DFT results

r2SCAN+rVV10 gives LaLuO3 (Pnma) a calculated widest gap near the Fermi level of 4.701 eV and a calculated gap between filled and empty levels of 4.701 eV. When it is measured, the optical gap is 5.6 eV (perovskite).